Simulation summary

r2SCAN+rVV10 and r2SCAN gives Cu2 Rb1 Se4 Ta1 (Ama2) a strongest infrared line of 290 cm-1, a strongest infrared line's intensity of 79.0 km/mol, a total infrared intensity of 394 km/mol and a highest polar longitudinal frequency of 297 cm-1.

DFT (r2SCAN) predicts that O6 Te2 Ti1 (P21/c) has a strongest infrared line of 613 cm-1, a strongest infrared line's intensity of 2080 km/mol, a total infrared intensity of 13142 km/mol and a highest polar longitudinal frequency of 880 cm-1.

r2SCAN+rVV10 and r2SCAN predicts that MoTe2 (P-6m2) has a strongest infrared line of 238 cm-1, a strongest infrared line's intensity of 225 km/mol, a total infrared intensity of 291 km/mol and a highest polar longitudinal frequency of 294 cm-1.

r2SCAN and HSE06 predicts that Cr2VS4 (Cm) has a strongest infrared line of 258 cm-1, a strongest infrared line's intensity of 359 km/mol, a total infrared intensity of 1980 km/mol and a highest polar longitudinal frequency of 391 cm-1.

DFT (r2SCAN) gives Ca1 F4 Mg1 (C2/c) a strongest infrared line of 454 cm-1, a strongest infrared line's intensity of 263 km/mol, a total infrared intensity of 1630 km/mol and a highest polar longitudinal frequency of 584 cm-1.

DFT (r2SCAN) predicts that Ba1 Cd1 F1 P1 (P4/nmm) has a strongest infrared line of 172 cm-1, a strongest infrared line's intensity of 1033 km/mol, a total infrared intensity of 1696 km/mol and a highest polar longitudinal frequency of 338 cm-1.

r2SCAN+rVV10 and r2SCAN gives In1 Se3 (P1) a strongest infrared line of 159 cm-1, a strongest infrared line's intensity of 84.5 km/mol, a total infrared intensity of 513 km/mol and a highest polar longitudinal frequency of 263 cm-1.

r2SCAN+rVV10 and r2SCAN predicts that F4 Sb1 (P21/c) has a strongest infrared line of 357 cm-1, a strongest infrared line's intensity of 121 km/mol, a total infrared intensity of 1451 km/mol and a highest polar longitudinal frequency of 706 cm-1.

DFT (r2SCAN) predicts that Ca1 O5 Ti2 (Pbam) has a strongest infrared line of 292 cm-1, a strongest infrared line's intensity of 1546 km/mol, a total infrared intensity of 12025 km/mol and a highest polar longitudinal frequency of 833 cm-1.

DFT (r2SCAN) gives As1 Au1 F6 (Ia-3) a strongest infrared line of 647 cm-1, a strongest infrared line's intensity of 1204 km/mol, a total infrared intensity of 1848 km/mol and a highest polar longitudinal frequency of 707 cm-1.

r2SCAN+U and HSE06 gives Mn(PO4)F (P-1) a strongest infrared line of 969 cm-1, a strongest infrared line's intensity of 2468 km/mol, a total infrared intensity of 9913 km/mol and a highest polar longitudinal frequency of 1181 cm-1.

DFT (r2SCAN) gives Sr2GaTaO6 (I4/m) a strongest infrared line of 241 cm-1, a strongest infrared line's intensity of 3290 km/mol, a total infrared intensity of 10307 km/mol and a highest polar longitudinal frequency of 754 cm-1.